Simulation summary

cubic MgAg(110) on a tetragonal Cu2HgGeS4(001) substrate by r²SCAN+rVV10 -> smallest cross-interface atomic separation 2.55 angstrom, interface dipole potential step ΔV -0.18 eV
monoclinic Ta2Se3(10-1) on an orthorhombic OsSb2(101) substrate by r²SCAN+rVV10 -> smallest cross-interface atomic separation 2.65 angstrom, interface dipole potential step ΔV -0.17 eV
tetragonal Zr5Te4(100) on a cubic SiGe(110) substrate by r²SCAN+rVV10 -> smallest cross-interface atomic separation 2.67 angstrom, interface dipole potential step ΔV -1.45 eV
cubic La(100) on a tetragonal SrZnF4(001) substrate by r²SCAN+rVV10 -> smallest cross-interface atomic separation 2.39 angstrom, interface dipole potential step ΔV -1.05 eV
Pmmn TaNi3(010) on P4/nmm LaOF(100) by r²SCAN+rVV10 -> smallest cross-interface atomic separation 1.94 angstrom, interface dipole potential step ΔV 2.51 eV
hexagonal NiSb(10-10) on a tetragonal SnO(001) substrate by r²SCAN+rVV10 -> smallest cross-interface atomic separation 2.63 angstrom, interface dipole potential step ΔV 0.55 eV
orthorhombic CrB(021) on a hexagonal WS2(0001) substrate by r²SCAN+rVV10 -> smallest cross-interface atomic separation 2.21 angstrom, interface dipole potential step ΔV 0.15 eV
Pnma Co2Si(100) on F-43m AlP(110) by r²SCAN+rVV10 -> smallest cross-interface atomic separation 2.11 angstrom, interface dipole potential step ΔV -0.87 eV
rhombohedral Sb(0001) on a cubic GaN(110) substrate by r²SCAN+rVV10 -> smallest cross-interface atomic separation 2.13 angstrom, interface dipole potential step ΔV -0.38 eV
I4/mmm Gd2BiO2(101) on P63mc CdS(10-10) by r²SCAN+rVV10 -> smallest cross-interface atomic separation 2.27 angstrom, interface dipole potential step ΔV -2.56 eV
P63/mmc Pt2B(0001) on Fm-3m CrN(100) by r²SCAN+rVV10 -> smallest cross-interface atomic separation 2.15 angstrom, interface dipole potential step ΔV 1.52 eV
tetragonal NbPd3(001) on a cubic TiPtGe(100) substrate by r²SCAN+rVV10 -> smallest cross-interface atomic separation 2.58 angstrom, interface dipole potential step ΔV 0.25 eV
P6/mmm YSi2(11-20) on I41/amd LuVO4(100) by r²SCAN+rVV10 -> smallest cross-interface atomic separation 1.75 angstrom, interface dipole potential step ΔV -0.87 eV
Cmcm ZrSi2(021) on Fd-3m MgAl2O4(110) by r²SCAN+rVV10 -> smallest cross-interface atomic separation 2.21 angstrom, interface dipole potential step ΔV 0.69 eV
cubic LuRh2(110) on an orthorhombic GdAlO3(100) substrate by r²SCAN+rVV10 -> smallest cross-interface atomic separation 2.18 angstrom, interface dipole potential step ΔV 0.71 eV
P42/mnm TaO2(110) on F-43m InP(110) by r²SCAN+rVV10 -> smallest cross-interface atomic separation 1.71 angstrom, interface dipole potential step ΔV -0.27 eV
orthorhombic AuSn4(001) on a tetragonal AlInAs2(100) [zincblende (110)] substrate by r²SCAN+rVV10 -> smallest cross-interface atomic separation 2.61 angstrom, interface dipole potential step ΔV -0.45 eV
tetragonal Ba2Nb5O9(001) on an orthorhombic InPO4(112) substrate by r²SCAN+rVV10 -> smallest cross-interface atomic separation 2.60 angstrom, interface dipole potential step ΔV -3.06 eV
cubic CdS(110) on a cubic C(110) substrate by r²SCAN+rVV10 -> smallest cross-interface atomic separation 1.85 angstrom
cubic YPt2(100) on a tetragonal ZnGa2Te4(100) substrate by r²SCAN+rVV10 -> smallest cross-interface atomic separation 2.46 angstrom, interface dipole potential step ΔV -1.08 eV
cubic PtAl(111) on a hexagonal NiSb(0001) substrate by r²SCAN+rVV10 -> smallest cross-interface atomic separation 2.48 angstrom
cubic LaTe(100) on a rhombohedral MgPSe3(0001) substrate by r²SCAN+rVV10 -> smallest cross-interface atomic separation 2.85 angstrom, interface dipole potential step ΔV -1.60 eV
Im-3m Ta(111) on R-3m B6O(0001) by r²SCAN+rVV10 -> smallest cross-interface atomic separation 2.33 angstrom, interface dipole potential step ΔV -0.85 eV
orthorhombic NbB(001) on a hexagonal SrCuAs(10-10) substrate by r²SCAN+rVV10 -> smallest cross-interface atomic separation 2.08 angstrom, interface dipole potential step ΔV -0.11 eV